First-principles data

| Compound | Symmetry | System | Theory | Remark | Result |
|---|---|---|---|---|---|
| potassium sodium lanthanum chloride (KNa2LaCl6) | R3 | Pb_Na defect (site 1 of 2), 1 in 6 | BLYP | - | computed widest gap near the Fermi level 3.192 eV; computed gap between filled and empty levels 0.722 eV |
| yttrium gallium arsenide (Y6GaAs2) | P-62m | - | r2SCAN | - | formation energy -0.9 eV per atom |
| CaTi3Bi4 intermetallic | Fmmm | vanadium dopant on a Ti site (site 2 of 2), 1 in 12 | HSE06 | - | density of states within about 0.4 eV of the Fermi level 0.290 states/eV per atom |
| beryllium zinc selenide (Be2Zn3Se5) | R3m | (11-20) surface, 3.8 Å film | MACE-MPA-0 (machine-learned potential) | - | surface energy 0.2 J/m² |
| Sc2RuSn intermetallic | P4/mmm | - | MACE-MPA-0 (machine-learned potential) | - | shear modulus (Hill average) 36.98 GPa; Young's modulus (Hill average) 95.63 GPa; elastic constant C11 169.1 GPa; elastic constant C12 34.46 GPa; elastic constant C13 62.15 GPa; elastic constant C33 76.65 GPa |
| indium gallium aluminum oxide (InGaAl2O6) | R3m | Ge_Ga defect, 1 in 4 | PBEsol | - | substitution energy 2.1 eV |
| WRu2Zn intermetallic | P4/mmm | - | MACE-MPA-0 (machine-learned potential) | - | lowest optical phonon at the zone centre (negative if imaginary) 94.21 cm⁻¹ |
| ZrW2MoN2 | P4mm | B substituting for N (next to 1 Mo and 5 W), 12.5% B | PBEsol | - | density of states within about 0.4 eV of the Fermi level 0.658 states/eV per atom |
| Cu2S2Se2SiZn | C2 | Cl_S defect, 25% Cl | PBEsol | - | computed gap between filled and empty levels 0.000 eV |
| A15 Ta3Au | Pm-3n | - | SG4 | - | density of states within about 0.4 eV of the Fermi level 1.105 states/eV per atom |
| BaNiO3 | P63mc | Co substituting for Ni, 1 in 6 | PBEsol | - | net spin moment of the cell 1 μB; largest spin moment on one atom 0.604 μB |
| La4Ir3Cu intermetallic | Pmm2 | neutral Cu_Ir defect (site 2 of 3), 32-atom cell, from the pure elements | MS-PBEl | doubtful: it includes the strain energy of another functional's geometry | formation energy 0.4 eV |
| PdAl2 intermetallic | Fm-3m | Mo_Al defect, 1 in 32 | optB88-vdW | - | density of states within about 0.4 eV of the Fermi level 0.404 states/eV per atom |
| Ba8Pd3Cu | R-3m | neutral Ba vacancy (next to 3 Pd), 24-atom cell, from the pure elements | HSE06 | doubtful: it includes the strain energy of another functional's geometry | formation energy 2.0 eV |
| NiAu3 intermetallic | P4/mmm | (110) surface, 4.1 Å film | HSE03 | - | magnetic moment 0.2 μB per atom |
| Ag2HgBr2I2 | C2 | Cu substituting for Ag (site 1 of 2), 1 in 10 | HSE06 | - | computed widest gap near the Fermi level 2.181 eV; computed gap between filled and empty levels 2.181 eV |